Within PBEsol ΔSCF on HSE06 geometries, a Si atom (bonded to 1 O at 1.67 Å and 3 Si at 2.32 to 2.35 Å; 4.1 Å from the defect's centre; 1.0 Å into the Si from the interface) at a Si vacancy (charge 0; 1.0 Å into the Si from the interface) in a stack of SiO$_{2}$/Si(110) interface (remark: atoms' shifts narrowly missed their lab check; one small model of the interface; atoms move off their sites; the frozen core made Si's shifts 12% too large in test molecules; not converged with the cell's size) is found to have a core-level Si 2p binding-energy shift (relative to the mean line inside the Si without the defect) of 0.57 eV and an initial-state part of the Si 2p shift (relative to the mean line inside the Si without the defect) of 0.21 eV.